Computed values

r²SCAN predicts that tetragonal NaGeBO$_{4}$ in I$\bar{4}$ has a compression modulus of 97 GPa.